Calculated properties

otherwise Br-covered Si(001)-2×1, reaction SiH4(g) → SiH3* + H* (dissociative adsorption) at the two atoms of one dimer (bare Si and bare Si), 2.36 nm² cell
functional: transition-state theory on RPBE//r²SCAN+rVV10
remark: r2SCAN+rVV10 missed its lab check on barriers
log10 of the rate of crossing the barrier in s⁻¹ (from the gas at 1 Torr, per free site, 400 °C): -0.2
log10 of the rate of crossing the barrier in s⁻¹ (from the gas at 1 Torr, per free site, 600 °C): 0.5
log10 of the rate of crossing the barrier in s⁻¹ (from the gas at 1 Torr, per free site, 800 °C): 1.0
log10 of the rate of crossing the barrier in s⁻¹ (from the gas at 1 Torr, per free site, 1000 °C): 1.3